DFT results

Compound & System & Functional & Remark & Result \\
\hline
SiCl* on Ru/Si-terminated RuSi(110) (CsCl-type) & supercell area of 0.97 nm² & optB88-vdW//rev-vdW-DF2 & not checked against measurements; the surface itself rearranges & E_f/adsorbate (mean) at 12.3 per nm², gas references SiH4, HCl and H2 -0.49 eV \\
TiN(111) terminated by a full O overlayer where the next N plane would sit, with one H per three O & reaction O-H* + Mo(NMe2)4 → O-Mo(NMe2)3* + HNMe2 (Mo(NMe2)4 = tetrakis(dimethylamido)molybdenum), surface cell area 0.93 nm² & rev-vdW-DF2//r2SCAN+rVV10 & not checked against measurements & ΔE, separated reactants → separated products -1.59 eV \\
gas-phase reaction Ru(iPr-amd)2(CO)2 + NH3 → Ru(NH2)(iPr-amd)(CO)2 + HiPr-amd & iPr-amd: N,N'-diisopropylacetamidinato & PBE0-D3(BJ) & not checked against measurements & heat of reaction at 298 K (ΔH, negative if exothermic) 127.4 kJ/mol; reaction entropy at 298 K and 1 bar 80 J/(mol K) \\
reaction NiH(tmeda)Cl* + H* → Ni(tmeda)Cl* + H2* on Ni(111) & tmeda: tetramethylethylenediamine & optB88-vdW//rev-vdW-DF2 & this method puts whole depositions too far uphill & ΔE_rxn (species adsorbed separately) 0.77 eV \\
InAs & Y_In center & DD-RSH-CAM & this method missed its lab check & only stable charge state 0.00 e \\
TS2 for cleavage of the Si–O bond of the SiO2 model cluster Si(OSiH3)F2-OSiH3 by HF in water & 2 further explicit waters, etchant at 1 mol/L, associative path; at this point: H transfer & ωB97M-V/SMD//B3LYP-D4 & - & Wiberg bond index (WBI) for the Si-O bond to the departing group 0.47; IAO-derived charge of the silicon center 2.02 e; IAO partial charge of the leaving oxygen atom -0.91 e \\
CH3CH* decomposition to CH2CH* + H* on the Si termination of C49-TiSi2(021) in the a < c < b cell setting & - & optB88-vdW//rev-vdW-DF2 & the same calculation in rev-vdW-DF2 missed its lab check & barrier height from the adsorbed reactant to the transition state 0.64 eV \\
an adlayer of CH3C on Si-terminated TiSi(210) (axes b < c < a) & 0.97 nm² cell & RPBE//rev-vdW-DF2 & not checked against measurements & adlayer formation energy per adsorbate at 7.2/nm², with gaseous CH4 and H2 as reference states 2.83 eV; adlayer formation energy per adsorbate at 8.2/nm², with gaseous CH4 and H2 as reference states 2.94 eV \\